Simulation summary

When Ta4NbVC2N4 in No. 156 is calculated with PBE, the formation energy is -0.85 eV per atom.
When Sn7Ge3Si6 in No. 6 (+1.5% equibiaxial strain in (010)) is calculated with PBEsol, the density of states within about 0.4 eV of the Fermi level is 0.189 states/eV per atom, the energy relative to the unstrained cell is 3.723 meV/atom and the mean in-plane stress, positive in tension is 1.637 GPa.